DFT results

Within r2SCAN meta-GGA, CdLi2Ge (space group F-43m) (element: Li) is found to have an average Li 1s screening shift of 0.40 eV.
Al2VLa (space group R-3m) was studied in r2SCAN meta-GGA, where its net magnetic moment μ equals 0.0 Bohr magnetons per atom.
Within r2SCAN meta-GGA, ReN2 (space group Fd-3m) is found to have a net magnetic moment μ of 0.0 Bohr magnetons per atom.
Bi2O3 (space group P-421c) was studied in r2SCAN meta-GGA, where its net magnetic moment μ equals 0.0 Bohr magnetons per atom.